Simulation summary

Formula	Symmetry	Theory	Remark	Result	experimental value
Mn2CrReO6	R3	r2SCAN+U	the magnetic order is undecided	largest atom-resolved magnetic moment 4.10 μB; μ_0M_s 0.54 T; ferromagnetic stabilization energy relative to the lowest competing magnetic order -7.1 meV per magnetic atom	-
AgFeCrS3	Cm	r2SCAN+rVV10	-	largest atom-resolved magnetic moment 3.06 μB; μ_0M_s 0.32 T; ferromagnetic stabilization energy relative to the lowest competing magnetic order -127 meV per magnetic atom	-
Li3U3P4	I-43d	PBE	-	largest atom-resolved magnetic moment 2.30 μB; μ_0M_s 0.59 T; magnitude of the spin polarisation P at the Fermi energy 85 %; ferromagnetic stabilization energy relative to the lowest competing magnetic order 52.7 meV per magnetic atom	-
MnFe3N	P4/mmm	r²SCAN	-	largest atom-resolved magnetic moment 3.25 μB; μ_0M_s 0.98 T; magnitude of the spin polarisation P at the Fermi energy 39 %; ferromagnetic stabilization energy relative to the lowest competing magnetic order -13 meV per magnetic atom	-
Li2Fe2OSe3	C2	r²SCAN	-	largest atom-resolved magnetic moment 3.27 μB; μ_0M_s 0.00 T; ferromagnetic stabilization energy relative to the lowest competing magnetic order -432.1 meV per magnetic atom	-
LaMn2F7	I4/mmm	r²SCAN	-	largest atom-resolved magnetic moment 4.39 μB; μ_0M_s 0.00 T; ferromagnetic stabilization energy relative to the lowest competing magnetic order -11 meV per magnetic atom	-
MnPdTe2	P-3m1	r²SCAN	-	largest atom-resolved magnetic moment 4.12 μB; μ_0M_s 0.48 T; magnitude of the spin polarisation P at the Fermi energy 14 %; ferromagnetic stabilization energy relative to the lowest competing magnetic order 33 meV per magnetic atom	-
Mn3ClF	P3m1	r²SCAN	the magnetic order is undecided	largest atom-resolved magnetic moment 4.03 μB; μ_0M_s 0.67 T; magnitude of the spin polarisation P at the Fermi energy 22 %; ferromagnetic stabilization energy relative to the lowest competing magnetic order -233 meV per magnetic atom	-
BaMnAsP	Imm2	r²SCAN	-	largest atom-resolved magnetic moment 3.79 μB; μ_0M_s 0.00 T; ferromagnetic stabilization energy relative to the lowest competing magnetic order -519 meV per magnetic atom	-
U2TaC3	P63/mmc	r²SCAN	-	largest atom-resolved magnetic moment 1.13 μB; μ_0M_s 0.40 T; magnitude of the spin polarisation P at the Fermi energy 65 %; ferromagnetic stabilization energy relative to the lowest competing magnetic order 9 meV per magnetic atom	-
Co4Ni5H	I4/mmm	r²SCAN	-	largest atom-resolved magnetic moment 2.02 μB; μ_0M_s 1.27 T; magnitude of the spin polarisation P at the Fermi energy 64 %; ferromagnetic stabilization energy relative to the lowest competing magnetic order 42 meV per magnetic atom	-
Gd3Mg	I4/mmm	r²SCAN	-	largest atom-resolved magnetic moment 7.78 μB; μ_0M_s 2.30 T; magnitude of the spin polarisation P at the Fermi energy 16 %; ferromagnetic stabilization energy relative to the lowest competing magnetic order 12 meV per magnetic atom	-
CrB3O6	P6_3/mmc	r2SCAN+U	-	largest atom-resolved magnetic moment 2.41 μB; μ_0M_s 0.00 T; ferromagnetic stabilization energy relative to the lowest competing magnetic order -87 meV per magnetic atom	-
TlCrS2	R-3m	r²SCAN	-	largest atom-resolved magnetic moment 2.83 μB; μ_0M_s 0.42 T; magnitude of the spin polarisation P at the Fermi energy 88 %; ferromagnetic stabilization energy relative to the lowest competing magnetic order 2 meV per magnetic atom	TlCrS2 (phase not stated): saturation moment per atom 0.497 μB (powder, 3 K)
Sc2Pb	P4/nmm	BEEF-vdW	the magnetic order is undecided	largest atom-resolved magnetic moment 0.07 μB; μ_0M_s 0.01 T; magnitude of the spin polarisation P at the Fermi energy 10 %; ferromagnetic stabilization energy relative to the lowest competing magnetic order 1 meV per magnetic atom	-
ZrCo4P2	P4_2/mnm	PBEsol	the magnetic order is undecided	largest atom-resolved magnetic moment 0.22 μB; μ_0M_s 0.13 T; magnitude of the spin polarisation P at the Fermi energy 8 %; ferromagnetic stabilization energy relative to the lowest competing magnetic order 1 meV per magnetic atom	-
Ca(O2)2	P4_2/n	r²SCAN	-	largest atom-resolved magnetic moment 0.33 μB; μ_0M_s 0.34 T; ferromagnetic stabilization energy relative to the lowest competing magnetic order 1.4 meV per magnetic atom	-
Cs4Ni3RhO8	Amm2	r²SCAN	the magnetic order is undecided	largest atom-resolved magnetic moment 1.22 μB; μ_0M_s 0.00 T; ferromagnetic stabilization energy relative to the lowest competing magnetic order -0.5 meV per magnetic atom	-
K2NiPdF6	P4/m	r2SCAN+U	-	largest atom-resolved magnetic moment 1.70 μB; μ_0M_s 0.00 T	-
MnVO2	R-3m	r²SCAN	-	largest atom-resolved magnetic moment 4.10 μB; μ_0M_s 0.00 T; ferromagnetic stabilization energy relative to the lowest competing magnetic order -235 meV per magnetic atom	-
MnTaO3F	Pc	r2SCAN+U	-	largest atom-resolved magnetic moment 4.14 μB; μ_0M_s 0.00 T; ferromagnetic stabilization energy relative to the lowest competing magnetic order -13 meV per magnetic atom	-
LaMnO3	R-3c	r2SCAN+U	-	largest atom-resolved magnetic moment 3.72 μB; μ_0M_s 0.77 T; magnitude of the spin polarisation P at the Fermi energy 100 %; ferromagnetic stabilization energy relative to the lowest competing magnetic order 52 meV per magnetic atom	LaMnO3 (Pnma): ordered moment 3.7 μB (for Mn)
CsCoS2	Immm	r2SCAN+rVV10	-	largest atom-resolved magnetic moment 2.22 μB; μ_0M_s 0.00 T; ferromagnetic stabilization energy relative to the lowest competing magnetic order -59 meV per magnetic atom	-
Fe2TcSi	I4/mmm	PBE	-	largest atom-resolved magnetic moment 1.32 μB; μ_0M_s 0.69 T; magnitude of the spin polarisation P at the Fermi energy 52 %	-
NpMn2	Fd-3m	r²SCAN	-	largest atom-resolved magnetic moment 4.05 μB; μ_0M_s 0.42 T; magnitude of the spin polarisation P at the Fermi energy 67 %	ordered moment 0.3 μB (cubic Laves phase (MgCu2 type), for Np, neutron diffraction or Mössbauer), saturation moment per atom 0.133 μB (Laves phase, polycrystal, 5 K, extrapolated to saturation)
KMnFeAs2	P4_2/mmc	r²SCAN	-	largest atom-resolved magnetic moment 3.58 μB; μ_0M_s 0.00 T; magnitude of the spin polarisation P at the Fermi energy 0.0 %; ferromagnetic stabilization energy relative to the lowest competing magnetic order -375.4 meV per magnetic atom	-
Na3CrF6	Fm-3m	r2SCAN+U	-	largest atom-resolved magnetic moment 2.39 μB; μ_0M_s 0.27 T; ferromagnetic stabilization energy relative to the lowest competing magnetic order 0.0 meV per magnetic atom	-
Fe2AlSi	Fm-3m	r²SCAN	the magnetic order is undecided	largest atom-resolved magnetic moment 0.20 μB; μ_0M_s 0.10 T; magnitude of the spin polarisation P at the Fermi energy 54 %; ferromagnetic stabilization energy relative to the lowest competing magnetic order 3 meV per magnetic atom	-
CePtSi	P-6m2	r²SCAN	-	largest atom-resolved magnetic moment 0.82 μB; μ_0M_s 0.00 T; magnitude of the spin polarisation P at the Fermi energy 0.0 %; ferromagnetic stabilization energy relative to the lowest competing magnetic order -6.6 meV per magnetic atom	-
CuCd2O2Cl2	I4/mmm	r2SCAN+rVV10	-	largest atom-resolved magnetic moment 0.52 μB; μ_0M_s 0.00 T; ferromagnetic stabilization energy relative to the lowest competing magnetic order -100 meV per magnetic atom	-
FeCoIr2	P2/m	r²SCAN	-	largest atom-resolved magnetic moment 3.13 μB; μ_0M_s 0.00 T; magnitude of the spin polarisation P at the Fermi energy 0.0 %; ferromagnetic stabilization energy relative to the lowest competing magnetic order -60 meV per magnetic atom	-
KLaTiTcO6	P1	r²SCAN	-	largest atom-resolved magnetic moment 1.53 μB; μ_0M_s 0.00 T; ferromagnetic stabilization energy relative to the lowest competing magnetic order -95 meV per magnetic atom	-